| Crystal | Space group | Theory | Result |
|---|---|---|---|
| Pd3NiMg4 | R-3m, No. 166 | r²SCAN | real part of the dielectric function at 633 nm -11; imaginary part of the dielectric function at 633 nm 12 |
| TaMn2Ge | I4/mmm, No. 139 | r²SCAN | number of 3d electrons per manganese atom in filled states 5.6; band center ε_3d − EF of occupied Mn states -2.92 eV; number of 5d electrons per tantalum atom in filled states 4.4; band center ε_5d − EF of occupied Ta states -2.47 eV; number of 4s electrons per germanium atom in filled states 1.4; band center ε_4s − EF of occupied Ge states -9.77 eV |
| Bi2MgInO6 | R3 | r²SCAN | main component Vzz of the EFG tensor at Mg 0.67 ×10²¹ V/m²; Mg-site field-gradient asymmetry parameter 0.00; Mg quadrupolar coupling magnitude 3.23 MHz; frequency of the uppermost Mg NQR line 0.968 MHz; main component Vzz of the EFG tensor at In 3.32 ×10²¹ V/m²; In-site field-gradient asymmetry parameter 0.00 |
| GaMg5Sc6 | Cmmm, No. 65 | r²SCAN | E_f -0.1 eV per atom |
| Pd7Sb | Fm-3m, No. 225 | r²SCAN | calculated bandgap 0.0 eV |
| SnAu5Y6 | Cmmm, No. 65 | r²SCAN | average QTAIM charge of Y 1.71 e; average QTAIM charge of Au -1.76 e; average QTAIM charge of Sn -1.47 e |
| Ti4Zr3 | P63/m, No. 176 | r²SCAN | ħω_p (intraband, unscreened) 2.49 eV; minimum unscreened plasma energy over polarizations 2.19 eV; lowest plasmon frequency 9.48 eV; −Re(ε)/Im(ε) at a wavelength of 633 nm 0.09; opaque-surface solar absorptance α_sol 38 %; luminous transmittance of a 10 nm thick film 17 % |
| Cs3CmSb2O6 | P-3m1, No. 164 | r²SCAN | largest on-site spin moment (sphere-integrated) 6.43 μB |